DFT results

Q: What does PBE give for the (11-20) face of ordered Sn<sub>0.5</sub>Ge<sub>0.5</sub> (R-3m, No. 166) (H-terminated 4.4 Å slab)?
A: The distance between the film's outermost nuclei other than H is 2.282 Å and the shortest distance between two atoms other than H is 2.470 Å.

Task: estimate the PBE+D3(BJ) result for ordered BiBr<sub>0.5</sub>I<sub>2.5</sub> (Cm, No. 8).
Answer: lattice constant a 7.503 Å, lattice constant b 12.84 Å, lattice constant c 6.871 Å, density 5.682 g/cm³, mean distance to the nearest neighbour 3.022 Å and β of the conventional cell 90.54 °